Simulation summary

crystal  space group  system  method  remark  result
ordered Mg0.125Zn0.875Se  F-43m  Pd dopant on a Zn site, an ordered alloy, on the 4b site with 4 Se neighbours at a mean 2.47 Å, with the pure elements as reservoirs  r2SCAN with HSE06 band edges  not checked against measurements  ΔH_f (E_F = E_VBM + E_g/2) 2.52 eV; stable charge state q at midgap E_F 0.00 e
bare Ru(0001) surface  -  band of the rock of CH2 bonded to C and Zn (one mode per cell) at the reacting site before the step ZnEt* → Zn* + Et* (earlier: ZnEt2 dissociates at its bond to Et), 1.0 nm² cell  PBEsol  such values missed their lab check in r2SCAN+rVV10  wave number (harmonic) 580 cm-1